First-principles data

RbKMg$_{2}$Sb$_{2}$ (space group P4mm) by MACE-MPA-0 (machine-learned potential) → volume 33.9 Å³ per atom
Cd$_{2}$MgHg$_{2}$ZnS$_{6}$ (space group Cm), -2% (001) biaxial strain by HSE06 → computed band gap 1.83 eV